Calculated properties

- zinc-blende SiGe [F-43m], Zn on Si's site, an ordered alloy, net spin 1 μB at charge -1 and 0 μB at charge -2: HISS (remark: such barriers missed their lab check, and real ones can be far lower) classical capture barrier from the configuration-coordinate curves (electron capture at charge -1) 0.36 eV
- Si, Au_Si–O_i complex, total magnetic moment 1 μB for q = 0 and 0 μB for q = -1: DD-r2SCAN (remark: such barriers missed their lab check, and real ones can be far lower) classical capture barrier from the configuration-coordinate curves (electron capture at charge 0) 0.25 eV, Marcus capture barrier (electron capture at charge 0) 0.20 eV, Marcus capture barrier (hole capture at charge -1) 0.72 eV
- rhombohedral LaAlO3 [R-3c], Sb_Al, total magnetic moment 1 μB for q = +1 and 0 μB for q = 0: HISS (remark: one charge is never the lowest (negative U); such barriers missed their lab check, and real ones can be far lower) classical capture barrier from the configuration-coordinate curves (electron capture at charge +1) 0.03 eV, Marcus capture barrier (electron capture at charge +1) 0.00 eV, classical capture barrier from the configuration-coordinate curves (hole capture at charge 0) 2.00 eV, Marcus capture barrier (hole capture at charge 0) 0.94 eV
- β-Ga2O3 [C2/m], Li on Ga's site next to a vacancy of O, on the Ga site with 6 O neighbours at a mean 2.00 Å and the O site with 3 Ga neighbours at a mean 1.87 Å, net spin 1 μB at charge -1 and 0 μB at charge -2, in a metastable form at charge -1: DFT-HSE06 (remark: one charge is never the lowest (negative U); such barriers missed their lab check, and real ones can be far lower) classical capture barrier from the configuration-coordinate curves (electron capture at charge -1) 0.01 eV, Marcus capture barrier (electron capture at charge -1) 0.02 eV
- monoclinic ZrO2 [P2_1/c], Cu_Zr, total magnetic moment 1 μB for q = -2 and 0 μB for q = -3: DFT-r2SCAN (remark: the host also self-traps holes; from an extrapolated curve; such barriers missed their lab check, and real ones can be far lower) classical capture barrier from the configuration-coordinate curves (hole capture at charge -3) 1.66 eV
- antiferrodistortive SrTiO3, Zn_Ti, total magnetic moment 0 μB for q = 0 and 1 μB for q = -1: DD-r2SCAN (remark: one charge is never the lowest (negative U); one vibration describes it poorly; depends on the cell's size; may include a distortion of the host itself; from an extrapolated curve; such barriers missed their lab check, and real ones can be far lower) classical capture barrier from the configuration-coordinate curves (electron capture at charge 0) 0.21 eV, Marcus capture barrier (electron capture at charge 0) 0.06 eV, Marcus capture barrier (hole capture at charge -1) 0.39 eV
- h-BN, H_i, total magnetic moment 1 μB for q = 0 and 0 μB for q = -1: DFT-HSE06 (remark: one charge is never the lowest (negative U); the carrier moves to other atoms on the way, and a lower barrier may exist; such barriers missed their lab check, and real ones can be far lower) classical capture barrier from the configuration-coordinate curves (hole capture at charge -1) 2.11 eV, Marcus capture barrier (hole capture at charge -1) 0.58 eV
- HfZrO4 [Pc], C on O's site, on the O site with 1 Hf + 2 Zr neighbours at a mean 2.11 Å, net spin 1 μB at charge +1 and 0 μB at charge 0, in a metastable form at charge +1: DFT-r2SCAN (remark: one charge is never the lowest (negative U); the host also self-traps holes; such barriers missed their lab check, and real ones can be far lower) classical capture barrier from the configuration-coordinate curves (hole capture at charge 0) 0.35 eV, Marcus capture barrier (hole capture at charge 0) 0.37 eV
- AlN, Tc_Al, total magnetic moment 1 μB for q = +1 and 0 μB for q = 0: DFT-r2SCAN (remark: such barriers missed their lab check, and real ones can be far lower) classical capture barrier from the configuration-coordinate curves (electron capture at charge +1) 1.75 eV, Marcus capture barrier (electron capture at charge +1) 1.29 eV, Marcus capture barrier (hole capture at charge 0) 1.17 eV
- rutile TiO2, Ni_Ti, total magnetic moment 0 μB for q = 0 and 1 μB for q = -1: DFT-r2SCAN (remark: the same atoms are lower as another defect; the spin is unsure; a lower electronic state was found; depends on the cell's size; from an extrapolated curve; such barriers missed their lab check, and real ones can be far lower) classical capture barrier from the configuration-coordinate curves (electron capture at charge 0) 0.39 eV
- alpha-quartz GeO2 [P3_121], Al_Ge, total magnetic moment 1 μB for q = 0 and 0 μB for q = -1: DFT-HSE06 (remark: the carrier moves to other atoms on the way, and a lower barrier may exist; such barriers missed their lab check, and real ones can be far lower) classical capture barrier from the configuration-coordinate curves (hole capture at charge -1) 0.29 eV, Marcus capture barrier (hole capture at charge -1) 0.04 eV
- 4H-SiC, Mg_Si–Mg_Si complex, h and k Si sites, moment 5 μB for q = +1 and 4 μB for q = 0, metastable structure for q = 0: DFT-r2SCAN (remark: the spin is unsure; one charge would lose its carrier to a band; such barriers missed their lab check, and real ones can be far lower) classical capture barrier from the configuration-coordinate curves (hole capture at charge 0) 0.04 eV, Marcus capture barrier (hole capture at charge 0) 0.04 eV
- bixbyite In2O3 [Ia-3], Os on In's site, on the In site with 6 O neighbours at a mean 2.18 Å, net spin 2 μB at charge +3 and 3 μB at charge +2, in a metastable form at charge +3: DFT-r2SCAN (remark: one charge would lose its carrier to a band; the host also self-traps holes; such barriers missed their lab check, and real ones can be far lower) classical capture barrier from the configuration-coordinate curves (hole capture at charge +2) 0.22 eV
- GaN, P_N–V_N complex, total magnetic moment 1 μB for q = 0 and 0 μB for q = -1: DD-r2SCAN (remark: such barriers missed their lab check, and real ones can be far lower) classical capture barrier from the configuration-coordinate curves (electron capture at charge 0) 0.01 eV, Marcus capture barrier (electron capture at charge 0) 0.01 eV, Marcus capture barrier (hole capture at charge -1) 1.96 eV
- hexagonal La2O3 [P-3m1], Sb on La's site, net spin 1 μB at charge -1 and 0 μB at charge -2, in a metastable form at charge -2: DFT-r2SCAN (remark: one charge is never the lowest (negative U); the host also self-traps holes; such barriers missed their lab check, and real ones can be far lower) classical capture barrier from the configuration-coordinate curves (hole capture at charge -2) 1.40 eV, Marcus capture barrier (hole capture at charge -2) 0.80 eV
- zinc-blende ZnSe [F-43m], Se on Zn's site, net spin 1 μB at charge +1 and 0 μB at charge 0: DFT-HSE06 (remark: from an extrapolated curve; such barriers missed their lab check, and real ones can be far lower) classical capture barrier from the configuration-coordinate curves (electron capture at charge +1) 0.58 eV